DFT results

[PET-MAD-S 1.6 (machine-learned potential)] Sr2PdGa3 in P63/mmc: volume = 21.9 Å³ per atom